Calculated properties

With PET-MAD-S 1.6 (machine-learned potential), we obtain for orthorhombic HfTaTi$_{2}$Si$_{4}$ (Pmmm) a volume per atom of 15.5 Å3/atom.
With r2SCAN, we obtain for triclinic Si$_{2}$GeN$_{4}$ (P1) (under uniaxial strain of +1% in the [010] direction) a volume per atom of 11.1 Å3/atom.
With vdW-DF, we obtain for PtCoO$_{2}$ delafossite a volume per atom of 11.0 Å3/atom.
With LAK, we obtain for Pd8In3Sb (P-6m2) a volume per atom of 18.1 Å3/atom.